Simulation summary

mixed H/Br-terminated Ge(100)-(2×1), made from the one-H-per-dimer-atom surface by replacing 3.1 H per nm² with Br, removal of one surface atom as GeBr2(g), 1.28 nm² cell / rev-vdW-DF2//r2SCAN+rVV10 (remark: not checked against measurements; an upper bound) / energy cost of removal at the easiest site found, with any ligands abstracted from the surface 3.26 eV
3.3 H atoms nm⁻² on initially bare Si₀.₅Ge₀.₅(100) with p(2×2) buckled dimers, removal of one surface atom as GeH(g), 1.23 nm² cell / rev-vdW-DF2//r2SCAN+rVV10 (remark: not checked against measurements; an upper bound; one random arrangement of the alloy) / energy cost of removal at the easiest site found, with any ligands abstracted from the surface 5.37 eV
initially bare diamond(100), with symmetric dimers (2×1), after adsorbing 2.0 Cl per nm², removal of one surface atom as CCl(g), 1.01 nm² cell / HSE06//r2SCAN+rVV10 (remark: not checked against measurements; an upper bound; r2SCAN+rVV10's magnetism here may be an artefact) / energy cost of removal at the easiest site found, with any ligands abstracted from the surface 8.48 eV
initially unpassivated molybdenum (211) surface with sulfur adsorbed to an areal density of 2.1 atoms/nm², removal of one surface atom as Mo(g), 0.97 nm² cell / rev-vdW-DF2//r2SCAN+rVV10 (remark: not checked against measurements; an upper bound; r2SCAN+rVV10's magnetism here may be an artefact) / energy cost of removal at the easiest site found, with any ligands abstracted from the surface 7.54 eV
initially bare 4H-SiC(11-20), after adsorbing 7.5 O per nm², removal of one surface atom as SiO(g), 1.07 nm² cell / RPBE//r2SCAN+rVV10 (remark: not checked against measurements; a rebuilt layer, which a real surface needn't reach; an upper bound) / energy cost of removal at the easiest site found, with any ligands abstracted from the surface 4.30 eV
NH₂/NH₃-terminated GaN(0001) (3:1, one ligand on every top Ga) after HCl adsorption at 5.7 nm⁻², removal of one surface atom as NH3(g), 1.05 nm² cell / RPBE//r2SCAN+rVV10 (remark: not checked against measurements; a rebuilt layer, which a real surface needn't reach; an upper bound; the polar slab has an unscreened field) / energy cost of removal at the easiest site found, with any ligands abstracted from the surface 0.76 eV
initially bare Si(111), with adatoms and rest atoms (2×2), after adsorbing 3.9 Br per nm², removal of one surface atom as SiBr4(g), 1.53 nm² cell / rev-vdW-DF2//r2SCAN+rVV10 (remark: not checked against measurements; an upper bound) / energy cost of removal at the easiest site found, with any ligands abstracted from the surface 5.68 eV